Mg₄SnSe₅ (Immm, No. 71) / r2SCAN+rVV10 (remark: doubtful: it includes the strain energy of another functional's geometry) / formation energy from the elements: -1.21 eV per atom
KNa₂SbO₄ (I4̄2m, No. 121) / DFT-PBEsol / elastic stiffness coefficient c33: 33.03 GPa / elastic stiffness coefficient c44: 18.80 GPa / Poisson's ratio (Voigt–Reuss–Hill average): 0.310 / longitudinal sound velocity vl (polycrystalline): 4.162 km s⁻¹ / vt (polycrystal): 2.184 km s⁻¹ / Debye temperature ΘD from the average sound velocity: 286.4 K